DFT results

triclinic Ca2CrP3 (calcium chromium phosphide) [#2], biaxial ε_∥ = -2%, (001) plane by r2SCAN → lattice constant a 5.942 Å, length of lattice vector b 6.083 Å, c 7.540 Å, volumetric mass density 3.128 g cm⁻³, mean NN distance 2.411 Å, shortest Cr–X distance (X in the first shell) 2.179 Å